First-principles data

Al<sub>3</sub>In<sub>3</sub>N<sub>8</sub>Y<sub>2</sub> [P-4, tetragonal], neutral missing Y atom (site 2 of 2), 32-site supercell | TASK | total spin magnetic moment of the cell: 3 μ_B | largest local magnetic moment (spin contribution): 0.545 μ_B
Nb2ZnAl3 [P63/mmc], (10-10) surface, 4.4 Å film | r2SCAN+SOC | E<sub>vac</sub> − E<sub>F</sub>: 4.36 eV
Cu<sub>2</sub>ZnSnS<sub>4</sub> (CZTS) [I-42m, tetragonal] | EV93 (remark: doubtful: the result may have an error that comes from the set-up or the analysis) | calculated largest energy gap near the Fermi level: 0.602 eV
IrMnNbRu [F-43m, cubic] | DFT-LDA | DOS within ~0.2 eV of E<sub>F</sub>: 0.488 states/eV per atom | Fermi velocity averaged over the Fermi surface: 3.968 10⁵ m/s | spin polarization near E<sub>F</sub>: 30.33 % | largest local magnetic moment (spin contribution): 3.466 μ_B
GeO<sub>8</sub>S<sub>2</sub> [C2/m, monoclinic] | r2SCAN+D3(BJ) | length of lattice vector a: 9.148 Å | cell length c: 4.443 Å
AgZn2Ga [P4/mmm], (110) surface, 9.6 Å film | r2SCAN meta-GGA | avg. NN distance r<sub>NN</sub>: 2.695 Å | slab thickness d between the centres of the outermost atoms: 7.456 Å | smallest interatomic separation: 2.662 Å
Pb<sub>2</sub>SSnTe<sub>2</sub> [P3m1, trigonal], Pb-site Sb (next to 6 Te), 1/8 substitution | HSE06 hybrid DFT | calculated largest energy gap near the Fermi level: 0.810 eV | calculated E<sub>LUMO</sub> − E<sub>HOMO</sub>: 0.000 eV
F<sub>6</sub>InLiRb<sub>2</sub> [Fm-3m, cubic], Rb-site K, 1/8 substitution | r2SCAN meta-GGA | ΔE<sub>sub</sub>: 0.00 eV